formula; symmetry; case; functional; inverse electron lifetime due to polar phonons in the impurity-free crystal at 900 K [per ps]; n-type Seebeck coefficient S (10¹⁹ cm⁻³, 900 K, AMSET) [μV/K]
W₃MoTe₈ (tungsten molybdenum telluride); P6₃/mmc; temperature: 900, bands: hse06, carriers: electrons, doping: 19; AMSET without the carriers' screening of phonons (r2SCAN's bands fitted to HSE06's, with spin-orbit coupling); 19.2; -539
Sn3Te2Se; Pnma; temperature: 900, bands: hse06, carriers: electrons, doping: 19; AMSET without the carriers' screening of phonons (r2SCAN's bands fitted to HSE06's, with spin-orbit coupling); 112.4; -335
ZnSb₂ (zinc antimonide); Pna2₁; temperature: 900, bands: hse06, carriers: electrons, doping: 19; AMSET without the carriers' screening of phonons (r2SCAN's bands fitted to HSE06's, with spin-orbit coupling); 25.0; -437